Computed values

## In-site As near the HfO<sub>2</sub>/InAs(001) interface with indium-terminated InAs, 3.5 Å into the InAs from interface 2, the lower cation-terminated (001) face of InAs against HfO2, at a site bonded to 4 As
DFT (r2SCAN) results
remark: one site in one model; one charge is only metastable; the same calculation in HSE06 missed its lab check
transition level above valence band of InAs (+2/+1): 0.30 eV
transition level above valence band of InAs (+2/0): 0.29 eV
transition level above valence band of InAs (+1/0): 0.27 eV